Computed values

At the PET-OMAD-S (machine-learned potential) level, ZrTaC2 (space group P4/mmm) shows a polycrystalline transverse sound velocity of 3.922 km/s and a Debye temperature from elastic wave velocities of 570.5 K.

At the PBEsol level, Cd2TeS (space group P-4m2) shows a polycrystalline transverse sound velocity of 1.652 km/s and a Debye temperature from elastic wave velocities of 179.8 K.

According to PBEsol, Y4SbP3 (space group Pm-3m) has a polycrystalline transverse sound velocity of 3.288 km/s and a Debye temperature from elastic wave velocities of 377.4 K.

According to PET-OMAD-S (machine-learned potential), IrRh3Al4 (space group Im-3m) has a polycrystalline transverse sound velocity of 3.284 km/s and a Debye temperature from elastic wave velocities of 461.4 K.

According to PBEsol, Ba3SrN2Br2 (space group Pm) has a polycrystalline transverse sound velocity of 1.986 km/s and a Debye temperature from elastic wave velocities of 219.8 K.

At the PBEsol level, HfTi3B8 (space group P6/mmm) shows a polycrystalline transverse sound velocity of 6.374 km/s and a Debye temperature from elastic wave velocities of 1009 K.

When Rb (bcc) is measured, the Debye temperature is 56 K (low-temperature value). When Rb (bcc, Im-3m) is measured, the transverse speed of sound is 770 m/s, or 0.77 km/s. At the PBEsol level, hcp Rb shows a polycrystalline transverse sound velocity of 0.654 km/s and a Debye temperature from elastic wave velocities of 49.74 K.

Experiment gives unstrained BP (F-43m) a Debye temperature of 985 K. At the PBEsol level, wurtzite BP (+3% [0001] uniaxial strain) shows a polycrystalline transverse sound velocity of 7.350 km/s and a Debye temperature from elastic wave velocities of 1050 K.